Computed values

| crystal | space group | case | method | remark | result |
|---|---|---|---|---|---|
| Ge_3≡Ge• plus NH₂ near the Ge(001) interface with GeO₂ | - | at a depth of 0.8 Å in the Ge from interface 1 | hybrid DFT (HSE06) | one site in one model; the site was built around H, so may be tight; a lower structure may be missing; not checked against measurements | passivation reaction energy (negative = exothermic) with N₂ and H₂ molecules as reservoirs, EF at mid-gap of Ge -0.90 eV; ΔE_rxn for passivation (NH₃ in, 1/2 H₂ out, EF at Ge midgap, neg. = exothermic) 0.21 eV |
| amorphous InGaZnO4 with 6.9 OH per nm² | - | band of the antisymmetric Si-Cl stretch of Cl bonded to Si (2 modes per cell) at the reacting site after the step O-H* + O-Si(SiCl3)Cl2* → (O)2Si(SiCl3)Cl* + HCl (earlier: Si2Cl6 binds at O-H and loses Cl as HCl; SiCl3 = trichlorosilyl), 1.2 nm² cell | DFT (PBEsol) | not checked against measurements; one small patch, and a learned potential made the glass; another conformer than in r2SCAN+rVV10; a dipole slope is far from the other methods'; the product may have lower forms | IR intensity per cell from the dynamic dipole normal to the surface 7.5 km/mol |
| aniline adsorbed on α-quartz SiO2(10-10) with 7.6 vicinal silanols per nm² | - | molecularly adsorbed at 0.76 per nm² | HSE06-D3//r2SCAN+rVV10 | the same calculation in r2SCAN+rVV10 missed its lab check | adsorption energy, defined as E(adsorbate/surface) − E(surface) − E(free adsorbate) -0.83 eV |
| Si₀.₅Ge₀.₅(100) with each dimer bearing OH at its Si end and H at its Ge end, on alternating sides from dimer to dimer along the row | - | band of the Ge-H stretch of GeH bonded to three Si (one mode per cell) at the reacting site after the step O-H* + SiMe3(NMe2) → O-SiMe3* + HNMe2, computational cell 1.2 nm² in area | DFT (PBEsol) | one random arrangement of the alloy; the product may have lower forms | mean length of the bonds involved in the stretch 1.544 Å |
| Bi₃SbTe₆ | R-3m, No. 166 | Kᵢ, chemically ordered alloy | r2SCAN+rVV10 with HSE06 band edges | a lower state may be missing; this method missed its lab check | q_max (stable charge states) 1 e; q_min (lowest stable charge state) 0.00 e |
| Si dangling bond with two Si and one O back bonds near the Si(001)/HfSiO₄ interface | - | 0.6 Å into the Si from interface 2, the lower (001) face of Si against HfSiO4, total charge 0, reaction: Si-H → bare Si + H on a nearby anion | RPBE + transition-state theory with a kT/h prefactor | one path at one site in one model; the same calculation in HSE06 missed its lab check | log10 of the ZPE-corrected forward rate constant in s⁻¹ at 125 °C -16.4; log10 of the ZPE-corrected forward rate constant in s⁻¹ at 400 °C -4.2; base-10 logarithm of the reverse rate constant (s⁻¹) including zero-point energy at 125 °C 7.3; base-10 logarithm of the reverse rate constant (s⁻¹) including zero-point energy at 400 °C 9.8 |
| reaction AlH2(hfac)* → AlH(hfac)* + H* on Al/Cu-terminated η2-CuAl(001) (axes b < c < a) | - | hfac: hexafluoroacetylacetonate | rev-vdW-DF2 | - | length of the breaking Al-H bond in the transition state 3.92 Å; magnitude of the TS imaginary frequency with the slab atoms held fixed 250 cm-1; net adsorbate charge at the transition state from Bader analysis -2.04 e; E_ZPE(TS) − E_ZPE(IS) -0.07 eV |
| β-ZrF₄(100) plus one ZrF₄ formula unit | - | reaction Zr* + 4 F* + THF(g) → ZrF4(THF)(g) at the added Zr atom (originally bonded to 6 F), periodic surface cell, 1.54 nm² in area | HSE06-D3(BJ)//r2SCAN+rVV10 | not checked against measurements | total reaction energy per atom removed 0.70 eV |
| a-InGaZnO (In:Ga:Zn = 10:1:1) | - | In atom (with a share of the trapped electrons; neighbours O at 2.14, 2.17, 2.19 and 2.32 Å; nearest metal Ga at 2.75 Å; 1.62 Å from the defect) at an O vacancy (charge 0; the missing O was bonded to 2 In and 1 Ga; nearest metals Ga at 1.5 Å, In at 1.6 Å, In at 2.3 Å, In at 3.2 Å and In at 3.5 Å) | HSE06 on r2SCAN geometries | such values missed their lab check, which had only other elements; a learned potential made the glass | quadrupole coupling constant C_Q of ¹¹⁵In -336 MHz; electric field gradient asymmetry parameter 0.61 |
| atomic N on CH₃-precovered Ru(0001) (5.9 CH₃/nm²) | - | slab area 1.02 × 10⁻¹⁴ cm² per cell | RPBE//rev-vdW-DF2 | the same calculation in rev-vdW-DF2 missed its lab check on clean surfaces | formation energy w.r.t. NH₃(g) + H₂(g) 0.15 eV; ΔΔE_ads vs. clean surface (positive = weaker binding) 0.09 eV |
| a-InGaZnO (In:Ga:Zn = 1:4:1) | - | metal with a share of the trapped electrons at interstitial H (charge -1; with two electrons trapped on metals) | LAK ΔSCF on r2SCAN geometries | not checked against measurements; a learned potential made the glass; some sites may ionize in a larger cell; some sites aren't minima in HSE06; most sites include a lasting rearrangement of the glass; most sites are probably less stable than at charge +1 | 1-standard-deviation spread of the In 3d XPS chemical shift over the 33 sites at which that atom is indium 0.27 eV |
| FeCl2(10-14) | - | reaction FeI2* → Fe vacancy + FeI2(g) at a top Fe atom (originally bonded to 5 Cl), 1.50 nm² cell | r2SCAN+rVV10 | not checked against measurements; includes a rearrangement of the surface; the vacancy's form may be peculiar to r2SCAN+rVV10 | energy required for desorption of the etch product 2.33 eV |
| pristine anatase TiO₂(101) | - | N atom (bonded to 3 Si) of intact adsorbed trisilylamine, coverage 0.86 × 10¹⁴ cm⁻² | r2SCAN ΔSCF on r2SCAN+rVV10 geometries | its lab check passed, but had no case like this; at best metastable, as a reacted form is lower | binding energy Eb of the nitrogen 1s level with respect to the vacuum level of the surface without adsorbates (calibrated to one measured line) 403.55 eV |
| Rh(100) + 13.9 S/nm² (adsorbed on the bare surface) | - | periodic surface cell, 1.15 nm² in area | r2SCAN+rVV10 | a rebuilt layer, which a real surface needn't reach; its electronic state is in doubt; r2SCAN+rVV10's magnetism here may be an artefact | pre-modification mean Bader charge of surface Rh that becomes bonded to 2 added S 0.05 e; mean QTAIM (Bader) atomic charge of surface Rh in the modified surface, 2 added S attached 0.10 e; initial mean bond distance to back-bonded Rh neighbours, intact bonds, for surface Rh that takes up 2 added S 2.681 Å; mean d(Rh–Rh) of intact back bonds, post-modification, surface Rh with 2 added S 2.711 Å |
| β-Si3N4(0001) with 6.0 NH2 and 6.0 NH per nm² | - | reaction N-SiHCl2* + NH2 → N-SiCl2* + NH3 (hydrogen abstraction by a radical; following N-H* + SiHCl3 → N-SiHCl2* + HCl; the grafted Si is bonded to one NH of the surface), 1.50 nm² cell | r2SCAN+rVV10 | not checked against measurements; no other adsorption site was searched | energy change on reactant adsorption (adsorbed minus separated) -0.24 eV |
| near-interface H interstitial in Si₃N₄/Si(111) | - | 0.1 Å inside a-Si₃N₄ from interface 2, coordinated by 1 N (q = +1) or 1 Si (q = -1) | hybrid DFT (HSE06) | one site in one model | total spin magnetization in charge state -1 0.00 μ_B; shortest bond distance from the H atom, to a neighbouring Si, charge state -1 1.521 Å; atomic charge of H in the intrinsic atomic orbital basis, charge state -1 -0.20 e |